Ir$_{2}$Rh, film with its surfaces parallel to the (001) planes, t ≈ 11 Å, outermost Rh atoms replaced with Au; r²SCAN; DOS within ~0.2 eV of E$_{F}$: 1.182 states/eV per atom
Mn$_{4}$Co$_{3}$Ni (No. 123), (110) face, film thickness 10.0 Å; r2SCAN+rVV10; calculated E$_{g}$: 0.00 eV